[HSE06] 4H-SiC (P6_3mc), Be–Ti complex (Be_{Si}–Ti_{Si}), 4H polytype, charge 0, spin 1, on the hexagonal site of Si and the quasi-cubic site of Si, about Cs symmetry, nucleus: C with 4 Si at 1.89 to 1.90 Å, 3.01 Å from the atom with the most spin, mean of 2 alike: ¹³C isotropic hyperfine parameter a_iso = 4.51 MHz, ¹³C anisotropic hyperfine parameter b (A∥ = a + 2b) = 3.86 MHz, spin density integrated over the atom's Voronoi cell = 0.068 electrons, net s-electron spin within the atom's projector augmented-wave sphere = 0.003 electrons, atomic p spin population ρ_p (PAW sphere) = 0.043 electrons
[r2SCAN on HSE06 geometries] cubic diamond (C), Al–vacancy complex (Al_{C}–V_{C}), charge -2, spin 1/2, about C2h symmetry, nucleus: C with 4 C at 1.53 to 1.55 Å, 2.44 Å from the atom with the most spin, mean of 4 alike (remark: in a test radical the isotropic part was over 25% off the all-electron value): ¹³C isotropic hyperfine parameter a_iso = 10.1 MHz, ¹³C anisotropic hyperfine parameter b (A∥ = a + 2b) = 2.02 MHz